DFT results

We ran r²SCAN+rVV10 on a 4-atom Rh cluster on monolayer h-BN (lowest form found, unreacted with the surface) (remark: this method missed its lab check) and found that its binding energy per atom relative to isolated adatoms (positive = bound) is 1.80 eV, its detachment energy of one atom to an isolated adatom is 3.04 eV, its ΔE per atom relative to bulk metal is 2.98 eV, its per-atom atomisation energy of the adsorbed cluster into gas-phase atoms, leaving the clean slab is 2.80 eV and its binding energy relative to separate adsorbed clusters of 2 and 2 atoms (positive if bound) is 3.75 eV.
We ran RPBE//rev-vdW-DF2 on the reaction Ti(CH3CH(CH3)O)* → Ti(CH3C(CH3)O)* + H* on Si-terminated C49-TiSi2(021) (axes a < c < b) (remark: this method puts whole depositions too far uphill) and found that its ΔrE for separately adsorbed species is 0.60 eV.
We ran detailed balance with unit sticking on rev-vdW-DF2 on Ru(cymene)(chd) adsorbed on Ru(10-11) (chd: 1,3-cyclohexadiene, cymene: p-cymene) (remark: this method missed its lab check on binding energies) and found that its log10(k_des/s⁻¹) at 200 °C is -2.9, its log10(k_des/s⁻¹) at 300 °C is 0.8 and its log10(k_des/s⁻¹) at 400 °C is 3.4.
When polar orthorhombic (Pca21) ZrO2 with Sc on 9.38% of the cation sites and V on 9.38% of the cation sites (stress-free, one quasi-random Zr26Sc3V3O64 cell) is calculated with LDA (remark: not checked against measurements), the a-axis lattice parameter is 5.218 Å, the unit-cell parameter b is 4.976 Å and the c-axis lattice parameter is 5.014 Å.
When the dissociation of H₂O* into OH* and H* on Si-terminated hexagonal MoSi₂(101̄1) is calculated with RPBE//rev-vdW-DF2 (remark: not checked against measurements), the ΔrE for separately adsorbed species is -0.98 eV.
When a Ga atom (bonded to 4 O at 1.81 to 1.90 Å) (the higher in coupling of 2 such) in amorphous oxide of In and Ga in the atomic ratio 1:2 (quenched, defect-free, sample ID 1) is calculated with HSE06 on r²SCAN geometries (remark: such values missed their lab check; a learned potential made the glass), the ⁷¹Ga quadrupole coupling constant (C_Q) is 16.0 MHz.
We ran r²SCAN+rVV10 on the reaction Hf(OiPr)4 → Hf(OiPr)3* + OiPr* (Hf(OiPr)4 = tetraisopropoxohafnium) on amorphous MoO3 with 4.1 OH per nm² (a model of molybdenum's native oxide) (1.46 nm² cell) (remark: this method missed its lab check on barriers; from a constrained structure, not a true saddle; one patch of a glass that a learned potential made) and found that its apparent activation energy relative to the separated reactants is -1.68 eV.
We ran RPBE on rescaled r²SCAN geometries on S at a vacancy trap on the Al sublattice of Al₃Sc (space group Pm3̄m) (vacancy creation plus S insertion beside 8 Al and 4 Sc, H₂S dissociating to supply S and give off H₂, removed Al at the pure element's chemical potential) (remark: not checked against measurements) and found that its solution energy without ZPE correction is 1.01 eV and its ZPE-corrected solution energy (ZPE from r2SCAN) is 0.91 eV.
We ran HSE06 on r²SCAN geometries on an O atom (bonded to 1 In and 2 Ga; to 1 In, 2 Ga and 1 Zn without the defect; 2.67 Å from the defect) at an O vacancy (charge +2; the missing O was bonded to 3 In and 1 Zn; nearest metals In at 2.3 Å, In at 2.3 Å, Zn at 2.6 Å, In at 2.6 Å and In at 3.7 Å) in amorphous indium gallium zinc oxide with an atomic ratio of In:Ga:Zn = 5:1:3 (remark: such values missed their lab check; a learned potential made the glass) and found that its C_Q (e²qQ/h) of ¹⁷O is 4.68 MHz.
When the FeCl₆³⁻ ion in water solution (total spin 5/2 in an octahedral environment) is calculated with ωB97M-V/SMD//B3LYP-D4 with no outer waters, the WBI(Fe–Cl) is 0.33.
We ran r²SCAN molecular dynamics on a recoil event initiated on the nitrogen sublattice of Si₃N₄ (prototype: β-Si₃N₄, PKA site: on 3-fold axis, CN = 3 (Si), cell: 182 atoms, T = 0 K, PKA direction: [-0.01 0.26 -0.26 -1], angle to PKA→bonded neighbor vector: 64°, impact parameter b = 1.5 Å for N 2.4 Å ahead) and found that its maximum excursion d_max of the primary knock-on atom (PKA) following a recoil of 11.9 eV is 1.57 Å, its maximum excursion d_max of the primary knock-on atom (PKA) following a recoil of 14.3 eV is 1.83 Å, its maximum excursion d_max of the primary knock-on atom (PKA) following a recoil of 15.7 eV is 2.01 Å and its maximum excursion d_max of the primary knock-on atom (PKA) following a recoil of 17.2 eV is 3.21 Å.
When polar orthorhombic (Pca21) HfO₂ with Gd on 6.25% of the cation sites and compensating vacancies on 1.56% of the O sites (zero pressure, one Hf₃₀Gd₂O₆₃ SQS) is calculated with r2SCAN (remark: not checked against measurements), the a-axis lattice parameter is 5.267 Å, the unit-cell parameter b is 5.049 Å and the c-axis lattice parameter is 5.092 Å.